Calculated properties

1. HfZr2N3 in Immm, (001) surface, 4.9 Å film: DFT-PBE electronic DOS in a window of about ±0.2 eV centered on the Fermi energy 0.686 states/eV per atom
2. ZrAs2 (010) surface in Pnma, no. 62, slab thickness = 3.6 Å: DFT (LDA) electronic DOS in a window of about ±0.2 eV centered on the Fermi energy 0.410 states/eV per atom
3. ordered TiSi0.5Ge1.5 in C2, no. 5: DFT-PBEsol electronic DOS in a window of about ±0.2 eV centered on the Fermi energy 0.371 states/eV per atom
4. Nb2CN (100) surface in Imm2, no. 44, slab thickness = 6.0 Å: DFT-PBEsol electronic DOS in a window of about ±0.2 eV centered on the Fermi energy 0.644 states/eV per atom
5. Cu3SbSe4 (100) surface in I-42m, no. 121, slab thickness = 14.3 Å: DFT-PBE electronic DOS in a window of about ±0.2 eV centered on the Fermi energy 0.586 states/eV per atom
6. PdNiSi2 (010) surface in Pmc21, no. 26, slab thickness = 11.7 Å: DFT-PBE electronic DOS in a window of about ±0.2 eV centered on the Fermi energy 0.476 states/eV per atom
7. WP2 in C2/m, (100) surface, 3.7 Å film: vdW-DF2 electronic DOS in a window of about ±0.2 eV centered on the Fermi energy 0.596 states/eV per atom
8. WC-type TaC (11-20) surface in P-6m2, no. 187, slab thickness = 6.0 Å: RPBE electronic DOS in a window of about ±0.2 eV centered on the Fermi energy 0.444 states/eV per atom
9. silver subfluoride (Ag2F) in P-3m1, no. 164, (11-20) face, slab thickness = 4.4 Å: DFT-PBE electronic DOS in a window of about ±0.2 eV centered on the Fermi energy 0.230 states/eV per atom
10. ZrC, thin (001)-oriented layer, ca. 12 Å thick, outermost zirconium exchanged for niobium: DFT-PBE electronic DOS in a window of about ±0.2 eV centered on the Fermi energy 0.181 states/eV per atom
11. Zr3VO8 (001) surface in Immm, no. 71, slab thickness = 10.2 Å: DFT-PBE electronic DOS in a window of about ±0.2 eV centered on the Fermi energy 0.227 states/eV per atom, spin polarisation near the Fermi level 100 %
12. TaNbN2 in Imm2, (100) surface, 5.9 Å film: DFT-PBE electronic DOS in a window of about ±0.2 eV centered on the Fermi energy 0.636 states/eV per atom